According to r²SCAN+rVV10, Ca4Se3S (P4/mmm) has a hole effective mass in the ab plane of 0.66 mₑ and a hole mass parallel to the c-axis of 1.1 mₑ.